Relaxed structures from a DFT study of interstitial O in MgZn7Se8 (F-43m)

They can include metastable forms and reference structures, such as a clean host or a free molecule. Learned potentials proposed many of the starting structures, and made any amorphous part.

A periodic cell (Mg4OSe32Zn28, charge -2), relaxed in r2SCAN:
65
Lattice="0 11.4043 0 -11.4043 0 0 0 0 11.4043" pbc="T T T"
Zn -5.795 0.016 0.009
Zn -8.514 2.892 0.006
Zn -0.02 5.774 0.018
Zn -2.891 8.509 0.002
Zn -8.643 8.626 0.022
Mg -0.285 0.281 0.278
Zn -2.593 2.574 0.27
Se -4.484 1.444 1.44
O -1.424 1.407 1.414
Se -1.451 4.471 1.445
Se -9.756 1.47 1.468
Se -7.171 4.317 1.474
Se -9.96 7.134 1.459
Se -4.309 7.17 1.475
Se -1.461 9.746 1.459
Se -7.141 9.956 1.454
Zn -2.587 0.262 2.581
Zn -0.278 2.574 2.579
Zn -8.517 0.001 2.891
Zn -5.776 2.886 2.882
Zn -8.595 5.679 2.922
Zn -2.888 5.768 2.886
Zn -0.006 8.508 2.891
Zn -5.674 8.6 2.913
Se -10.019 4.197 4.199
Se -4.181 10.039 4.18
Se -7.172 1.479 4.305
Se -4.302 4.302 4.302
Se -7.147 7.161 4.303
Se -1.479 7.168 4.307
Se -10.001 10.002 4.306
Se -1.443 1.448 4.475
Zn -8.595 2.916 5.681
Mg -11.366 5.702 5.692
Zn -5.727 5.731 5.728
Zn -8.575 8.581 5.737
Zn -2.916 8.599 5.673
Mg -5.691 11.379 5.686
Zn -0.015 0.022 5.787
Zn -2.881 2.887 5.772
Se -9.952 1.461 7.141
Se -4.304 7.161 7.148
Se -1.454 9.958 7.135
Se -4.308 1.48 7.164
Se -7.15 4.312 7.152
Se -1.474 4.32 7.162
Se -9.976 7.211 7.207
Se -7.202 9.989 7.201
Zn -2.891 0.003 8.508
Zn -0.011 2.892 8.507
Zn -8.643 0.006 8.638
Zn -5.681 2.912 8.594
Zn -8.58 5.734 8.581
Zn -2.919 5.677 8.593
Zn -5.739 8.58 8.576
Zn -0.023 8.629 8.638
Se -1.472 1.472 9.749
Se -7.146 1.46 9.949
Se -4.198 4.195 10.02
Se -10.002 4.302 9.997
Se -1.459 7.135 9.956
Se -7.207 7.209 9.979
Se -4.304 10.003 9.995
Se -10.078 10.066 10.076
Mg -5.695 5.698 11.369

A periodic cell (Mg4OSe32Zn28), relaxed in r2SCAN with forces of up to 0.18 eV/Å left:
65
Lattice="0 11.4043 0 -11.4043 0 0 0 0 11.4043" pbc="T T T"
Zn -0.032 5.728 0.006
Zn -2.84 8.579 0
Zn -5.675 11.397 0.031
Mg -5.581 5.562 0.176
Se -7.736 4.537 1.155
Se -4.186 1.385 1.413
Se -1.421 4.284 1.429
Se -10.038 7.208 1.422
Se -7.112 9.978 1.436
Se -9.999 1.419 1.486
Se -4.183 7.203 1.493
Se -1.449 9.958 1.463
O -5.975 4.211 1.583
Zn -8.52 0.023 2.85
Zn -5.463 2.867 2.878
Zn -0.028 2.856 2.873
Zn -2.803 5.743 2.884
Zn -5.676 8.559 2.866
Zn -0.008 8.62 2.884
Zn -2.821 11.383 2.876
Zn -8.723 5.821 2.974
Se -7.123 1.579 4.15
Se -1.415 1.418 4.303
Se -9.993 4.245 4.297
Se -7.112 7.118 4.278
Se -1.419 7.206 4.28
Se -9.929 10.005 4.291
Se -4.236 9.96 4.265
Se -4.174 4.323 4.352
Zn -11.372 0.007 5.719
Mg -5.712 0.071 5.652
Zn -2.814 2.848 5.746
Zn -8.523 2.88 5.704
Zn -5.677 5.701 5.733
Zn -8.521 8.56 5.721
Zn -2.84 8.576 5.728
Mg -11.396 5.742 5.764
Se -9.93 1.432 7.123
Se -7.104 4.282 7.148
Se -4.266 7.154 7.135
Se -7.12 9.975 7.136
Se -1.392 9.988 7.136
Se -4.232 1.456 7.168
Se -1.455 4.265 7.183
Se -9.886 7.175 7.199
Zn -11.397 2.854 8.513
Zn -8.519 11.391 8.547
Zn -2.826 0.003 8.555
Zn -5.673 2.858 8.57
Zn -8.486 5.728 8.617
Zn -2.854 5.731 8.564
Zn -11.373 8.563 8.562
Zn -5.693 8.578 8.567
Se -1.413 1.455 9.924
Se -4.197 4.235 9.935
Se -10.029 4.302 9.94
Se -9.89 9.931 9.945
Se -7.108 1.425 9.992
Se -7.03 7.136 9.989
Se -1.421 7.157 9.974
Se -4.256 10.002 9.979
Zn -8.719 2.704 11.293
Zn -2.814 2.836 11.382
Zn -8.489 8.512 11.387
Mg -11.395 11.366 11.382

A periodic cell (Mg4OSe32Zn28, charge -1, atomic moments summing to 0.8 μB), relaxed in r2SCAN:
65
Lattice="0 11.4043 0 -11.4043 0 0 0 0 11.4043" pbc="T T T"
Zn -8.525 2.897 0.002
Zn -0.009 5.803 0.006
Zn -2.89 8.512 0.006
Mg -0.281 0.274 0.277
Zn -2.619 2.646 0.252
Se -4.451 1.435 1.43
O -1.422 1.472 1.418
Se -1.443 4.498 1.447
Se -9.953 7.155 1.449
Se -7.138 9.975 1.448
Se -9.786 1.47 1.481
Se -7.167 4.296 1.473
Se -4.314 7.18 1.475
Se -1.465 9.772 1.464
Zn -2.604 0.234 2.602
Zn -0.252 2.642 2.618
Zn -5.758 2.887 2.886
Zn -8.597 5.685 2.893
Zn -2.896 5.794 2.893
Zn -0.007 8.511 2.889
Zn -5.691 8.596 2.916
Zn -8.518 11.394 2.906
Se -10.023 4.182 4.182
Se -4.188 10.027 4.185
Se -7.165 1.477 4.299
Se -4.299 4.308 4.297
Se -7.158 7.146 4.304
Se -1.477 7.179 4.31
Se -9.992 9.987 4.295
Se -1.434 1.437 4.448
Zn -8.6 2.89 5.69
Mg -11.379 5.698 5.69
Zn -5.735 5.723 5.733
Zn -8.578 8.567 5.739
Zn -2.92 8.595 5.686
Mg -5.694 11.366 5.691
Zn -2.888 2.888 5.758
Zn -11.389 11.396 5.771
Se -1.457 9.977 7.133
Se -9.967 1.447 7.15
Se -4.301 1.477 7.163
Se -7.157 4.301 7.156
Se -1.473 4.298 7.164
Se -4.306 7.146 7.156
Se -9.982 7.201 7.203
Se -7.202 9.974 7.199
Zn -0.004 2.898 8.524
Zn -2.911 11.394 8.519
Zn -5.694 2.888 8.598
Zn -8.582 5.736 8.579
Zn -2.896 5.683 8.596
Zn -5.74 8.569 8.575
Zn -0.009 8.639 8.623
Zn -8.641 11.385 8.632
Se -1.485 1.472 9.783
Se -7.159 1.446 9.961
Se -4.186 4.18 10.024
Se -10.004 4.308 10.004
Se -7.203 7.2 9.977
Se -1.454 7.155 9.951
Se -4.299 9.987 9.993
Se -10.084 10.073 10.077
Mg -5.694 5.697 11.379
Zn -8.629 8.639 11.402
Zn -5.779 11.399 11.383

A periodic cell (Mg8OSe64Zn56, charge -2), relaxed in r2SCAN:
129
Lattice="-11.4043 0 11.4043 0 11.4043 11.4043 -11.4043 11.4043 0" pbc="T T T"
Zn -8.547 8.545 0.009
Zn -2.854 5.709 2.854
Se -4.277 4.274 4.277
Se -7.128 7.12 4.271
Se -9.968 9.964 4.276
Se -12.827 12.825 4.275
Zn -2.854 2.853 5.709
Zn -5.711 5.71 5.712
Zn -14.239 8.539 5.699
Zn -8.537 8.535 5.716
Zn -11.396 11.394 5.702
Zn -8.539 14.238 5.701
Se -7.125 4.266 7.127
Se -4.27 7.12 7.13
Se -12.819 9.948 7.107
Se -9.951 12.815 7.106
Se -15.677 12.864 7.133
Se -12.868 15.675 7.135
Se -9.955 7.167 7.171
Se -7.172 9.952 7.173
Zn -8.547 0.01 8.545
Zn -8.535 5.715 8.536
Zn -5.716 8.535 8.537
Zn -0.01 8.546 8.545
Zn -14.272 11.385 8.485
Zn -5.703 14.239 8.538
Zn -11.386 14.271 8.483
Zn -17.098 8.555 8.556
Zn -11.365 8.602 8.602
Zn -8.604 11.365 8.604
Zn -17.055 14.306 8.587
Zn -14.306 17.055 8.59
Zn -8.556 17.098 8.555
Se -12.842 12.841 9.727
Se -12.82 7.103 9.949
Se -9.967 4.273 9.967
Se -7.169 7.166 9.957
Se -15.674 9.968 9.971
Se -4.276 9.965 9.968
Se -18.534 12.834 9.95
Se -7.107 12.816 9.951
Se -15.557 15.555 10.021
Se -9.971 15.671 9.969
Se -12.835 18.532 9.951
Se -10.056 10.053 10.055
Mg -17.066 17.062 11.347
Zn -11.396 5.702 11.394
Zn -14.275 8.481 11.383
Zn -8.603 8.602 11.364
Zn -17.15 11.385 11.385
Zn -5.703 11.394 11.395
Zn -19.943 14.254 11.393
Zn -8.487 14.271 11.386
Zn -11.385 17.147 11.386
Zn -14.255 19.942 11.393
Mg -11.672 11.659 11.667
Zn -13.96 13.948 11.655
Se -12.828 4.274 12.827
Se -9.95 7.103 12.819
Se -12.849 9.719 12.847
Se -18.535 9.947 12.835
Se -7.108 9.949 12.819
Se -15.86 12.818 12.827
O -12.806 12.781 12.797
Se -9.733 12.841 12.841
Se -4.276 12.826 12.827
Se -18.566 15.663 12.845
Se -12.822 15.848 12.82
Se -9.951 18.532 12.836
Se -15.666 18.562 12.844
Se -15.679 7.13 12.867
Se -21.342 12.857 12.859
Se -7.136 15.674 12.868
Se -12.86 21.339 12.86
Zn -13.967 11.643 13.963
Zn -11.665 13.946 13.951
Zn -8.539 5.7 14.24
Zn -5.701 8.539 14.238
Zn -11.385 8.482 14.272
Zn -17.062 8.583 14.304
Zn -19.943 11.393 14.254
Zn -8.488 11.387 14.27
Zn -22.802 14.255 14.254
Zn -17.15 14.26 14.261
Zn -5.71 14.257 14.258
Zn -14.258 17.146 14.258
Zn -8.589 17.056 14.306
Zn -11.395 19.941 14.254
Zn -14.255 22.802 14.254
Se -15.568 10.006 15.565
Se -21.335 15.642 15.645
Se -10.019 15.557 15.558
Se -15.644 21.333 15.643
Se -12.867 7.131 15.678
Se -9.972 9.969 15.672
Se -18.565 12.841 15.668
Se -7.134 12.863 15.676
Se -15.674 15.672 15.673
Se -18.527 18.526 15.682
Se -12.844 18.561 15.667
Se -12.827 12.818 15.855
Zn -14.306 8.583 17.06
Zn -8.557 8.556 17.096
Mg -17.069 11.343 17.069
Zn -11.386 11.386 17.147
Zn -14.261 14.26 17.147
Zn -8.586 14.307 17.055
Mg -22.793 17.102 17.106
Zn -17.095 17.094 17.094
Mg -11.345 17.063 17.067
Mg -17.106 22.79 17.105
Se -12.836 9.948 18.533
Se -9.951 12.835 18.533
Se -18.528 15.681 18.528
Se -15.682 18.526 18.527
Se -15.667 12.842 18.565
Se -12.846 15.663 18.564
Se -21.339 18.564 18.564
Se -18.566 21.335 18.566
Zn -14.254 11.394 19.942
Zn -11.395 14.254 19.942
Zn -14.242 17.104 19.942
Se -12.859 12.857 21.343
Se -15.645 15.641 21.334
Se -18.564 18.563 21.339
Se -21.338 21.337 21.337
Zn -14.254 14.254 22.801
Mg -17.107 17.101 22.793
Mg -22.799 22.796 22.8

A periodic cell (Mg8OSe64Zn56), relaxed in r2SCAN:
129
Lattice="-11.4043 0 11.4043 0 11.4043 11.4043 -11.4043 11.4043 0" pbc="T T T"
Zn -0.046 2.851 2.853
Zn -8.558 5.704 2.854
Zn -2.87 5.717 2.864
Zn -11.394 8.569 2.854
Zn -5.708 8.56 2.862
Se -4.287 4.278 4.282
Se -7.135 7.129 4.282
Se -9.958 9.994 4.278
Se -12.855 12.82 4.287
Zn -8.555 2.859 5.706
Zn -2.869 2.856 5.713
Mg -11.378 5.706 5.723
Zn -5.713 5.706 5.713
Mg -0.058 5.722 5.745
Zn -14.251 8.557 5.702
Zn -8.55 8.561 5.717
Zn -2.878 8.571 5.716
Zn -11.403 11.409 5.703
Se -7.139 4.279 7.143
Se -4.286 7.133 7.13
Se -12.827 9.979 7.131
Se -7.145 9.967 7.142
Se -9.958 12.833 7.114
Se -9.915 7.158 7.189
Se -15.66 12.859 7.169
Se -12.889 15.642 7.183
Zn -8.548 11.397 8.547
Zn -2.878 11.399 8.543
Zn -11.395 14.257 8.543
Zn -5.706 2.867 8.554
Zn -8.509 5.729 8.616
Zn -2.872 5.711 8.561
Zn -11.393 8.557 8.553
Zn -5.721 8.552 8.56
Zn -0.008 8.553 8.552
Zn -14.252 11.409 8.554
Zn -5.705 14.253 8.553
Zn -8.562 17.112 8.558
Se -10.053 4.285 9.933
Se -9.915 9.923 9.947
Se -12.834 12.849 9.936
Se -15.637 15.634 9.935
Se -12.855 7.142 9.965
Se -7.054 7.117 9.999
Se -15.687 9.978 9.972
Se -4.284 9.978 9.977
Se -18.53 12.819 9.986
Se -7.133 12.828 9.979
Se -9.982 15.681 9.98
Se -12.837 18.534 9.979
Zn -8.731 2.701 11.286
Zn -11.459 5.71 11.396
Zn -8.507 8.505 11.381
Zn -14.27 8.561 11.408
Zn -2.863 8.555 11.398
Zn -17.098 11.39 11.421
Mg -11.381 11.388 11.398
Zn -5.709 11.4 11.405
Mg -0.053 11.362 11.382
Zn -14.238 14.25 11.379
Zn -8.558 14.256 11.406
Zn -2.867 14.251 11.398
Zn -11.415 17.107 11.408
Mg -5.707 17.105 11.407
Zn -8.561 19.957 11.405
Mg -17.022 16.965 11.557
Se -19.16 15.936 12.571
Se -12.86 4.279 12.834
Se -10.062 7.184 12.813
Se -18.538 9.975 12.832
Se -7.135 9.97 12.829
Se -15.607 12.771 12.804
Se -4.285 12.827 12.832
Se -12.839 15.682 12.833
Se -9.981 18.533 12.831
Se -15.659 7.168 12.867
Se -12.87 9.953 12.851
Se -21.432 12.806 12.871
Se -9.95 12.863 12.866
Se -7.168 15.646 12.867
Se -15.628 18.583 12.878
Se -12.883 21.335 12.872
O -17.4 15.604 12.953
Zn -5.705 8.553 14.242
Zn -19.948 11.421 14.243
Zn -11.45 8.59 14.268
Zn -14.233 11.381 14.271
Zn -8.555 11.405 14.25
Zn -2.868 11.398 14.256
Zn -16.885 14.262 14.254
Zn -11.412 14.261 14.252
Zn -5.71 14.256 14.259
Zn -14.234 17.139 14.27
Zn -8.752 5.822 14.386
Se -18.548 12.979 15.533
Se -9.948 15.644 15.648
Se -12.886 7.179 15.659
Se -15.665 9.962 15.656
Se -9.98 9.975 15.68
Se -12.821 12.823 15.687
Se -7.169 12.862 15.651
Se -21.435 15.641 15.703
Se -15.601 15.707 15.745
Se -18.537 18.517 15.676
Se -12.828 18.578 15.669
Se -15.659 21.341 15.652
Mg -17.152 11.467 17.048
Zn -8.555 8.551 17.106
Zn -11.402 11.4 17.112
Mg -5.707 11.403 17.107
Zn -14.23 14.24 17.134
Zn -19.947 14.275 17.091
Zn -17.102 17.094 17.117
Se -12.837 9.979 18.537
Se -9.979 12.828 18.535
Se -18.538 15.681 18.538
Se -15.689 18.539 18.529
Se -15.665 12.859 18.553
Se -12.866 15.659 18.564
Se -21.354 18.567 18.566
Se -18.574 21.346 18.564
Zn -11.444 14.243 19.929
Zn -14.268 17.108 19.95
Zn -8.558 11.397 19.954
Zn -17.115 19.959 19.959
Se -12.885 12.856 21.339
Se -15.654 15.648 21.346
Se -21.354 21.345 21.346
Se -18.57 18.567 21.352

A periodic cell (Mg8OSe64Zn56, charge -1, atomic moments summing to 0.8 μB), relaxed in r2SCAN with forces of up to 0.16 eV/Å left:
129
Lattice="-11.4043 0 11.4043 0 11.4043 11.4043 -11.4043 11.4043 0" pbc="T T T"
Zn -5.695 2.851 2.848
Zn -11.398 8.551 2.847
Se -4.272 4.278 4.27
Se -7.12 7.13 4.268
Se -9.966 9.966 4.272
Se -12.826 12.827 4.267
Zn -2.85 2.852 5.695
Zn -5.705 5.71 5.705
Zn -8.539 8.54 5.712
Zn -11.397 11.399 5.688
Se -7.125 4.271 7.12
Se -4.269 7.132 7.118
Se -12.814 9.951 7.099
Se -9.95 12.815 7.097
Se -15.675 12.868 7.124
Se -12.87 15.681 7.121
Se -9.952 7.167 7.165
Se -7.166 9.952 7.166
Zn -8.544 0.006 8.55
Zn -14.242 5.708 8.545
Zn -8.535 5.718 8.535
Zn -5.713 8.54 8.539
Zn -14.268 11.392 8.471
Zn -11.375 14.286 8.461
Zn -11.394 2.852 8.553
Zn -11.365 8.601 8.593
Zn -8.596 11.372 8.594
Zn -2.847 11.398 8.553
Zn -17.061 14.298 8.576
Zn -14.297 17.064 8.578
Zn -11.404 19.949 8.554
Se -12.835 12.855 9.731
Se -9.965 4.28 9.97
Se -12.814 7.115 9.962
Se -7.166 7.168 9.952
Se -15.676 9.977 9.955
Se -10.043 10.047 10.043
Se -4.274 9.965 9.972
Se -18.536 12.84 9.956
Se -7.103 12.816 9.956
Se -15.563 15.563 10.011
Se -9.96 15.677 9.953
Se -12.837 18.531 9.961
Zn -8.548 2.852 11.397
Zn -11.398 5.695 11.399
Zn -14.286 8.506 11.368
Zn -8.594 8.6 11.364
Zn -17.154 11.375 11.375
Zn -5.692 11.4 11.399
Zn -8.474 14.293 11.369
Mg -17.07 17.07 11.352
Zn -11.366 17.146 11.369
Zn -14.251 19.955 11.4
Zn -8.55 19.951 11.405
Mg -11.642 11.662 11.635
Zn -13.99 13.978 11.61
Se -12.824 4.265 12.825
Se -9.962 7.116 12.816
Se -12.848 9.775 12.845
Se -18.54 9.951 12.833
Se -7.106 9.955 12.817
Se -15.842 12.819 12.819
O -12.809 12.788 12.828
Se -4.267 12.827 12.826
Se -9.74 12.856 12.835
Se -18.568 15.665 12.843
Se -12.814 15.812 12.815
Se -9.957 18.533 12.837
Se -15.655 18.559 12.846
Se -15.656 7.14 12.861
Se -21.346 12.858 12.856
Se -7.125 15.675 12.867
Se -12.859 21.347 12.86
Zn -14.019 11.623 14.032
Zn -11.609 13.986 14.006
Zn -14.249 5.697 14.25
Zn -8.543 5.707 14.241
Zn -19.954 11.399 14.249
Zn -17.1 19.946 14.24
Zn -11.371 8.508 14.284
Zn -17.058 8.581 14.275
Zn -8.486 11.386 14.273
Zn -22.8 14.252 14.252
Zn -17.15 14.273 14.269
Zn -14.267 17.136 14.266
Zn -8.577 17.063 14.291
Zn -14.253 22.805 14.253
Se -15.559 10.017 15.561
Se -21.335 15.643 15.637
Se -10.01 15.561 15.563
Se -15.639 21.334 15.638
Se -12.862 7.141 15.656
Se -9.964 9.978 15.683
Se -18.567 12.845 15.657
Se -7.13 12.865 15.667
Se -15.678 15.674 15.684
Se -18.527 18.529 15.678
Se -12.845 18.559 15.654
Se -12.816 12.824 15.859
Zn -14.275 8.581 17.06
Mg -17.074 11.366 17.076
Zn -19.943 14.247 17.098
Zn -8.576 14.291 17.06
Mg -22.788 17.11 17.096
Zn -17.101 17.106 17.101
Mg -11.355 17.071 17.071
Zn -14.241 19.944 17.097
Zn -19.951 19.955 17.103
Mg -17.104 22.786 17.1
Zn -11.377 11.378 17.168
Zn -14.267 14.272 17.162
Se -12.835 9.949 18.548
Se -9.95 12.84 18.544
Se -18.524 15.678 18.524
Se -15.678 18.528 18.527
Se -15.66 12.846 18.574
Se -12.84 15.667 18.575
Se -21.339 18.566 18.563
Se -18.565 21.339 18.565
Zn -17.103 14.248 19.947
Zn -19.945 17.111 19.946
Zn -17.103 19.954 19.95
Se -12.856 12.857 21.347
Se -15.637 15.643 21.338
Se -18.56 18.565 21.341
Se -21.34 21.341 21.342
Zn -14.251 14.253 22.8
Mg -17.097 17.108 22.791
Mg -22.8 22.799 22.802

A periodic cell (Mg4OSe32Zn28), relaxed in HSE06 with forces of up to 0.23 eV/Å left:
65
Lattice="0 11.4043 0 -11.4043 0 0 0 0 11.4043" pbc="T T T"
Zn -0.033 5.721 0.004
Zn -5.677 11.393 0.029
Mg -5.58 5.568 0.17
Se -7.732 4.555 1.151
Se -4.188 1.384 1.411
Se -1.425 4.291 1.441
Se -10.029 7.194 1.412
Se -7.108 9.978 1.437
Se -10 1.404 1.478
Se -4.198 7.2 1.484
Se -1.446 9.959 1.456
O -5.989 4.219 1.569
Zn -8.515 0.017 2.85
Zn -5.474 2.874 2.862
Zn -0.018 2.857 2.866
Zn -2.812 5.748 2.886
Zn -11.402 8.613 2.873
Zn -5.682 8.56 2.863
Zn -2.819 11.384 2.876
Zn -8.725 5.832 2.991
Se -7.112 1.571 4.149
Se -1.408 1.424 4.305
Se -10.002 4.247 4.315
Se -7.106 7.123 4.288
Se -1.41 7.201 4.28
Se -9.93 10.003 4.288
Se -4.249 9.967 4.27
Se -4.176 4.313 4.35
Zn -11.366 0.007 5.719
Mg -5.717 0.075 5.652
Zn -8.514 2.876 5.701
Zn -5.676 5.698 5.732
Zn -8.519 8.565 5.723
Zn -2.841 8.575 5.722
Zn -2.811 2.849 5.754
Mg -11.398 5.745 5.764
Se -9.934 1.446 7.124
Se -7.112 4.29 7.149
Se -4.265 7.155 7.136
Se -7.107 9.982 7.136
Se -1.394 9.989 7.139
Se -4.246 1.453 7.163
Se -1.441 4.272 7.179
Se -9.889 7.164 7.189
Zn -11.397 2.859 8.526
Zn -8.523 11.395 8.543
Zn -2.836 0.004 8.553
Zn -5.683 2.861 8.563
Zn -8.479 5.736 8.623
Zn -2.853 5.725 8.562
Zn -11.366 8.562 8.56
Zn -5.702 8.562 8.573
Se -1.412 1.444 9.931
Se -4.208 4.237 9.938
Se -10.011 4.307 9.948
Se -7.101 1.416 9.987
Se -7.025 7.118 10.021
Se -1.421 7.159 9.968
Se -9.893 9.939 9.955
Se -4.262 9.996 9.975
Zn -8.709 2.698 11.29
Zn -2.81 2.84 11.385
Zn -8.486 8.513 11.393
Zn -2.846 8.574 11.403
Mg -11.397 11.363 11.382

A periodic cell (Mg4OSe32Zn28, charge -1, net moment 1 μB), relaxed in HSE06 with forces of up to 0.15 eV/Å left:
65
Lattice="0 11.4043 0 -11.4043 0 0 0 0 11.4043" pbc="T T T"
Zn -5.762 0.006 0.001
Zn -0.002 5.797 -0.001
Zn -8.618 8.629 0.008
Mg -0.25 0.215 0.249
Zn -2.63 2.69 0.229
Se -4.408 1.445 1.438
O -1.385 1.44 1.381
Se -1.451 4.493 1.447
Se -9.81 1.467 1.48
Se -7.169 4.288 1.475
Se -9.951 7.147 1.453
Se -4.332 7.174 1.478
Se -1.464 9.745 1.46
Se -7.146 9.987 1.455
Zn -2.603 0.195 2.599
Zn -0.232 2.691 2.625
Zn -5.749 2.887 2.89
Zn -8.598 5.68 2.902
Zn -2.902 5.798 2.898
Zn 0 8.495 2.908
Zn -5.701 8.613 2.917
Zn -8.527 11.399 2.919
Se -10.035 4.185 4.187
Se -4.185 10.033 4.183
Se -7.166 1.48 4.303
Se -4.304 4.314 4.301
Se -7.16 7.152 4.301
Se -1.482 7.173 4.328
Se -9.999 9.988 4.305
Se -1.441 1.445 4.404
Zn -8.608 2.9 5.692
Zn -2.894 2.886 5.745
Mg -11.382 5.689 5.698
Zn -5.738 5.735 5.735
Zn -8.572 8.566 5.743
Zn -2.919 8.613 5.698
Mg -5.689 11.373 5.686
Zn -0.003 0.007 5.76
Se -1.456 9.987 7.143
Se -9.973 1.45 7.15
Se -4.305 1.479 7.163
Se -7.157 4.301 7.154
Se -1.478 4.287 7.164
Se -9.985 7.195 7.196
Se -4.304 7.153 7.157
Se -7.194 9.983 7.191
Zn 0 2.901 8.532
Zn -2.922 11.398 8.524
Zn -5.695 2.9 8.605
Zn -8.574 5.738 8.571
Zn -2.904 5.681 8.594
Zn -5.746 8.566 8.569
Zn -0.008 8.63 8.617
Zn -8.625 11.399 8.624
Se -1.483 1.466 9.808
Se -1.455 7.148 9.947
Se -7.153 1.45 9.97
Se -4.189 4.185 10.03
Se -10 4.311 9.998
Se -7.198 7.194 9.982
Se -4.309 9.987 9.997
Se -10.071 10.065 10.07
Zn -8.535 2.9 11.401
Mg -5.7 5.688 11.379
Zn -2.91 8.494 11.401

A periodic cell (Mg4OSe32Zn28, charge -2), relaxed in HSE06 with forces of up to 0.13 eV/Å left:
65
Lattice="0 11.4043 0 -11.4043 0 0 0 0 11.4043" pbc="T T T"
Zn -5.79 0.006 0.004
Zn -8.503 2.903 0.003
Zn -0.012 5.778 0.01
Zn -2.903 8.496 0
Zn -8.64 8.629 -0.001
Mg -0.29 0.285 0.283
Zn -2.587 2.571 0.273
Se -4.484 1.446 1.44
O -1.425 1.407 1.415
Se -1.45 4.472 1.446
Se -7.151 9.951 1.447
Se -9.752 1.465 1.465
Se -7.159 4.337 1.471
Se -9.949 7.142 1.451
Se -4.334 7.162 1.477
Se -1.462 9.743 1.459
Zn -2.584 0.266 2.578
Zn -0.282 2.57 2.576
Zn -8.503 0 2.903
Zn -5.781 2.888 2.884
Zn -8.602 5.681 2.926
Zn -2.89 5.774 2.888
Zn -0.003 8.495 2.901
Zn -5.681 8.613 2.918
Se -10.035 4.191 4.193
Se -4.176 10.05 4.172
Se -7.163 1.479 4.332
Se -4.308 4.308 4.301
Se -7.15 7.165 4.301
Se -1.48 7.162 4.332
Se -9.992 9.993 4.299
Se -1.442 1.447 4.479
Zn -8.608 2.922 5.686
Mg -11.357 5.697 5.688
Zn -5.733 5.736 5.732
Zn -8.573 8.578 5.74
Zn -2.922 8.613 5.679
Mg -5.684 11.367 5.681
Zn -0.006 0.006 5.785
Zn -2.888 2.891 5.776
Se -9.951 1.452 7.146
Se -4.302 7.164 7.149
Se -1.449 9.951 7.146
Se -4.334 1.481 7.159
Se -7.154 4.308 7.153
Se -1.475 4.338 7.157
Se -9.982 7.198 7.195
Se -7.189 9.993 7.188
Zn -2.907 -0.001 8.498
Zn -0.004 2.904 8.499
Zn -5.688 2.919 8.607
Zn -8.577 5.737 8.577
Zn -2.927 5.681 8.603
Zn -5.741 8.577 8.573
Zn 0 8.63 8.636
Zn -8.637 11.397 8.633
Se -1.468 1.465 9.743
Se -7.149 1.451 9.95
Se -1.452 7.143 9.947
Se -4.195 4.189 10.034
Se -9.995 4.307 9.994
Se -7.196 7.198 9.982
Se -4.304 9.994 9.992
Se -10.096 10.093 10.094
Mg -5.69 5.695 11.357

A periodic cell (Mg4OSe32Zn28, charge -1, net moment 1 μB), relaxed in HSE06 with forces of up to 0.16 eV/Å left:
65
Lattice="0 11.4043 0 -11.4043 0 0 0 0 11.4043" pbc="T T T"
Zn -5.732 0.02 0.018
Zn -0.011 5.8 0.004
Zn -2.932 8.491 0
Zn -8.616 8.63 0.005
Mg -0.276 0.186 0.174
Zn -2.539 2.665 0.21
Se -4.318 1.447 1.438
O -1.258 1.436 1.402
Se -9.946 7.145 1.449
Se -1.468 9.746 1.446
Se -7.153 10.004 1.45
Se -9.875 1.459 1.475
Se -7.172 4.268 1.47
Se -1.455 4.495 1.455
Se -4.361 7.168 1.474
Zn -2.512 0.223 2.628
Zn -0.253 2.722 2.708
Zn -5.717 2.877 2.874
Zn -8.589 5.678 2.897
Zn -2.927 5.793 2.891
Zn -0.006 8.492 2.894
Zn -5.701 8.624 2.923
Zn -8.563 11.38 2.924
Se -10.029 4.196 4.194
Se -4.178 10.046 4.175
Se -7.171 1.476 4.268
Se -4.315 4.309 4.308
Se -7.165 7.157 4.298
Se -1.491 7.167 4.31
Se -10.02 9.983 4.314
Se -1.445 1.463 4.478
Zn -8.597 2.895 5.682
Mg -11.396 5.692 5.688
Zn -5.75 5.734 5.735
Zn -8.587 8.561 5.744
Zn -2.926 8.607 5.684
Mg -5.705 11.369 5.665
Zn -0.012 0.006 5.797
Zn -2.917 2.888 5.788
Se -9.951 1.448 7.147
Se -4.307 7.154 7.146
Se -1.465 9.964 7.149
Se -4.358 1.477 7.164
Se -7.169 4.301 7.154
Se -1.487 4.312 7.164
Se -10.004 7.187 7.191
Se -7.198 9.984 7.18
Zn -0.004 2.897 8.5
Zn -2.941 11.396 8.496
Zn -5.713 2.913 8.621
Zn -8.588 5.738 8.569
Zn -2.926 5.681 8.6
Zn -5.753 8.562 8.56
Zn -0.021 8.619 8.624
Zn -8.615 11.396 8.628
Se -1.487 1.461 9.747
Se -7.16 1.448 9.999
Se -4.197 4.188 10.035
Se -10.018 4.311 9.991
Se -1.468 7.145 9.956
Se -7.205 7.191 9.98
Se -4.321 9.986 9.989
Se -10.071 10.065 10.065
Zn -8.571 2.906 11.397
Mg -5.716 5.677 11.366
